Formula, Case, Functional, Remark, Result
a-HfO2 with F coverage of 6.7 nm⁻², "N atom (bonded to 2 H and N, and to Hf of the surface; one of 2 alike) of intact adsorbed N2H4, coverage = 0.84/nm2", HSE06 ΔSCF on r2SCAN+rVV10 geometries, "not checked against measurements; one small patch, and a learned potential made the glass; the surface is metastable, as it has a lower form; a bond of the surface opens", "BE(N 1s) − BE(N 1s, N bonded to 2 H and N in N2H4 gas) 1.56 eV"
monoclinic zirconium dioxide, "C_O–N_O, charge +3, on the O site with 3 Zr at 2.05 to 2.16 Å, atom: N with 1 C at 1.18 Å and 3 Zr at 2.37 to 2.80 Å, part of the defect", r2SCAN ΔSCF, such values missed their lab check, ΔE_B(N 1s) relative to N_O (q = -1) 4.68 eV; N 1s initial-state CLS vs. N_O (q = -1) 3.86 eV; N 1s XPS shift due to final-state effects (referenced to nitrogen substituting for oxygen in the -1 charge state) 0.82 eV
wurtzite gallium nitride, "Be_i defect, charge +2, atom: N with 1 Be at 1.68 Å and 4 Ga at 2.03 to 2.10 Å, 1.7 Å from the defect", r2SCAN ΔSCF, such values missed their lab check, N 1s core-level binding energy shift from the defect-free crystal 1.39 eV; initial-state N 1s binding-energy shift with respect to the pristine crystal 1.44 eV; final-state contribution to the N 1s core-level shift relative to the perfect crystal -0.05 eV